{"formula": "GaN (gallium(III) nitride)", "case": "Be_Ga-Ca_Ga pair, net magnetization 1 μB (q = -1), 0 μB (q = -2)", "xc": "r²SCAN + one-dimensional multiphonon theory with HSE06 coupling", "remark": "the pair isn't bound at some charges; from an extrapolated curve; other routes probably dominate; such values missed their lab check badly, and real capture can be far faster", "hole trapping cross-section at 300 K, direct multiphonon mechanism, trap charge -2 before capture [cm²]": 7.6e-15}
{"formula": "monoclinic ZrO2", "sg": "P21/c", "case": "Ni on Zr's site, net spin 2 μB at charge +2 and 1 μB at charge +1, in a metastable form at charge +2", "xc": "DD-r²SCAN", "remark": "the same atoms are lower as another defect; such values missed their lab check", "photon energy of vertical emission on electron capture at charge +2, if radiative [eV]": 4.01}
{"formula": "InP(110) (clean surface)", "case": "Cl atom (in Cl5Si2; bonded to Si; one of 5 alike) of reacted Si2Cl6 (split into Cl5Si2 (on P) and Cl (on In)), coverage 0.68 × 10¹⁴ cm⁻²", "xc": "HSE06 ΔSCF on r²SCAN+rVV10 geometries", "remark": "not checked against measurements; other products may be lower", "ΔBE(Cl 2p3/2) vs. Cl bonded to Si in Si₂Cl₆(g) [eV]": -1.59}
{"formula": "α-cristobalite SiO2(101) with 4.9 single silanols per nm²", "case": "band of the bend of NH bonded to Mo and N (the lower in wavenumber of 2 such; one mode per cell) at the reacting site after the step O-MoCl4* + N2H4 → O-MoCl3(NHNH2)* + HCl (earlier: MoCl5 binds at O-H and loses Cl as HCl), 1.6 nm² cell", "xc": "r²SCAN+rVV10", "remark": "such values missed their lab check in r2SCAN+rVV10; the product may have lower forms", "harmonic wavenumber [1/cm]": 745, "ω_harm (D in place of H) [1/cm]": 585}
{"formula": "perovskite (BaTiO₃)_8 containing 1 Ba-site Na and 1 Ti-site Nb", "case": "single quasirandom supercell, fully relaxed at zero pressure, R3m phase, pseudocubic lattice parameters a ≤ b ≤ c", "xc": "PBEsol on r²SCAN+rVV10 geometries", "remark": "not checked against measurements", "average Born effective charge of Ti along the a axis [e]": 6.25, "⟨Z*bb⟩ of Ti [e]": 6.25, "mean Z*cc(Ti) [e]": 6.25, "average Born effective charge of Nb along the a axis [e]": 7.97, "⟨Z*bb⟩ of Nb [e]": 7.97, "mean Z*cc(Nb) [e]": 7.97}
{"formula": "a-In–Ga–Zn–O with cation ratio In:Ga:Zn = 2:1:3", "case": "O atom (bonded to 2 In and 1 Ga; 3.70 Å from the defect) at interstitial H (charge -1; as H on metal; nearest metals In at 1.8 Å, Zn at 2.4 Å, Zn at 2.5 Å, In at 2.8 Å and Zn at 3.0 Å)", "xc": "r2SCAN", "remark": "such values missed their lab check; a learned potential made the glass; usually not the lowest form at this charge; the sign means little, as η is near 1", "¹⁷O C_Q [MHz]": 5.16, "quadrupolar asymmetry parameter ηQ": 0.96}
{"formula": "hexagonal boron nitride", "case": "B_N-B_N pair, at the measured lattice, charge 0, atom: N with 3 B at 1.39 to 1.42 Å, 2.5 Å from the defect", "xc": "r2SCAN", "net Bader charge on N in the ground state [e]": -2.23, "shift in the QTAIM atomic charge of N from its value in the defect-free crystal [e]": -0.01}
{"formula": "adsorbed cyclic C(CH₂CH₃)(SiI₃)CHCHCHCH on the CoSi₂(110) surface exposing both Co and Si", "xc": "rev-vdW-DF2", "remark": "this method missed its lab check", "chemisorption or physisorption energy (negative if bound) [eV]": -1.22, "formation energy referenced to gas-phase CH₄, SiH₄, HI and H₂ [eV]": 3.78}
{"formula": "reaction Ru(acac)3* → Ru(acac)2* + acac* on Al-terminated RuAl(100) precovered with 1.9 CH3CH(CH2)CH3 per nm²", "case": "1.61 nm² cell, acac: acetylacetonate", "xc": "harmonic transition-state theory on rev-vdW-DF2", "remark": "this method missed its lab check on clean surfaces' barriers; a lower path may have been missed; any barrier to entering the layer is left out; no saddle, and the path may rise further; may be too fast, as any rise to the separated fragments isn't counted", "log10 of the reactive sticking probability at 300 °C, assuming no blocking by the layer": 0.0}
{"formula": "Ce-alloyed polar Pca2₁ ZrO₂ with Ce on 6.25% of cation sites", "case": "(001) film, biaxial strain ε = +2%, one Zr₃₀Ce₂O₆₄ quasirandom cell, lowest-lying unconstrained +P to −P path found, 32 f.u.", "xc": "HSE06 on r²SCAN+rVV10 geometries", "theoretical energy band gap (at the transition state) [eV]": 3.93}
{"formula": "a free-standing (011) film of 12 cation layers cut from polar orthorhombic (Pca21) Hf0.5Zr0.5O2", "case": "polar axis c, Hf and Zr in alternate planes, with 3 H2O taken up on each face and 1 × (H⁺ taken off on the positive face and H⁺ added on the negative face) per 37 Å² cell", "xc": "r²SCAN+rVV10", "remark": "not checked against measurements; the bare film is only metastable; some molecules are loosely bound and turn easily; sensitive to the arrangement of H", "change in ionization potential relative to the bare film (from the bulk VBM, averaged over both surfaces) [eV]": -0.18}
{"formula": "wurtzite AlN", "sg": "P63mc", "case": "Hf on Al's site next to Hf on Al's site, charge +1, spin 1/2, about Cs symmetry, nucleus: N with 3 Al at 1.88 to 1.89 Å and 1 Hf at 2.08 Å, 2.08 Å from the atom with the most spin, mean of 2 alike", "xc": "r²SCAN on HSE06 geometries", "remark": "in a test radical the isotropic part was over 25% off the all-electron value", "¹⁴N Fermi contact hyperfine constant [MHz]": 9.19, "¹⁴N anisotropic hyperfine constant b (A∥ = a + 2b) [MHz]": 1.59}
{"formula": "indium gallium oxide (amorphous, 2 In per 1 Ga)", "case": "O atom (bonded to 2 In and 2 Ga; 2.69 Å from the defect) at an O vacancy holding one H (charge +1; as H on metal; the missing O was bonded to 1 In and 2 Ga; nearest metals In at 1.6 Å, Ga at 1.9 Å, Ga at 3.2 Å, In at 3.2 Å and Ga at 3.3 Å)", "xc": "r2SCAN", "remark": "not checked against measurements; a learned potential made the glass; includes a lasting rearrangement of the glass; without the cell's charged background, about 0.2 eV higher per unit of positive charge; with the core hole its sign may differ", "initial-state O 1s core-level shift (CLS) from the mean O binding energy in the defect-free film [eV]": -0.25, "initial-state ΔBE(O 1s) vs. the same atom without the defect [eV]": -0.13}
{"formula": "a single Co adatom at a close-packed step of V(110)", "xc": "PBEsol", "remark": "the same calculation in r2SCAN+rVV10 missed its lab check on metal adatoms; the adatom is metastable, as it's lower once it enters or rearranges the surface; functionals disagree on its spin", "energy change on adsorbing a free atom at the step's foot (negative if bound) [eV]": -6.054}
{"formula": "Si(111), with one OH on each top Si atom", "case": "ordered monolayer of the aminosilane C8H21NSi (O-H* + R-SiMe2(NMe2) → O-SiMe2R* + HNMe2, R = butyl), packing density 2.61 molecules/nm², 1 per supercell", "xc": "r²SCAN+rVV10 on rev-vdW-DF2 geometries", "remark": "this kind of calculation missed its lab check; such changes were mostly too negative", "change in work function after coating, taken as the vacuum-level step with band bending neglected [eV]": -0.15}
{"formula": "β-Si₃N₄(0001) functionalized with NH₂ at 6.0/nm² and NH at 6.0/nm²", "case": "band of the antisymmetric Si-N stretch of N bonded to Hf and two Si (one mode per cell) at the reacting site before the step N-HfCl2(NH2)* + NH3 → N-HfCl(NH2)2* + HCl (earlier: HfCl4 binds at N-H and loses Cl as HCl, then NH3 replaces the grafted group's Cl with NH2, releasing HCl), 1.5 nm² surface cell", "xc": "r²SCAN+rVV10", "remark": "such values missed their lab check in r2SCAN+rVV10", "harmonic wavenumber [1/cm]": 1064, "ω_harm (D in place of H) [1/cm]": 1063}